Simulation summary

Nb diffusion along the Σ17 (530)[001] symmetric tilt grain boundary in bcc Mo by r²SCAN (remark: this method missed its lab check) => activation energy for migration of the Nb–vacancy pair on Mo sites along [001] 2.04 eV, activation energy for migration of the Nb–vacancy pair on Mo sites along [3$\bar{5}$0] 2.04 eV, diffusion barrier of the Nb interstitial or interstitialcy along [001] 1.52 eV